First-principles data

With r2SCAN+rVV10, we obtain for CsLuSe2 (cesium lutetium selenide) [R-3m] (remark: without LO-TO splitting) a highest-frequency Γ mode without LO–TO splitting of 175 cm-1.
Calculations on Ba2WS5 [I4mm] with r2SCAN+rVV10 (remark: without LO-TO splitting) yield a highest-frequency Γ mode without LO–TO splitting of 537 cm-1.
Calculations on La2TiS5 [Pnma] with r2SCAN (remark: without LO-TO splitting) yield a highest-frequency Γ mode without LO–TO splitting of 351 cm-1.
With r2SCAN, we obtain for Ca2ZnWO6 (calcium zinc tungsten oxide) [C2/m] (remark: without LO-TO splitting) a highest-frequency Γ mode without LO–TO splitting of 840 cm-1.